{"formula": "amorphous oxide of In and Ga in the atomic ratio 3:1", "case": "O atom (bonded to 3 In and 1 Ga; 3.83 Å from the defect) at interstitial H (charge +1; as a hydroxyl; nearest metals In at 2.8 Å, Ga at 2.9 Å, In at 2.9 Å, In at 3.1 Å and In at 3.1 Å)", "xc": "DFT (r2SCAN)", "remark": "not checked against measurements; a learned potential made the glass; includes a lasting rearrangement of the glass; without the cell's charged background, about 0.2 eV higher per unit of positive charge; with the core hole its sign may differ", "initial-state ΔBE(O 1s) vs. the O mean in the defect-free film [eV]": -0.18, "defect-induced initial-state shift in the O 1s binding energy of the same atom [eV]": 0.01}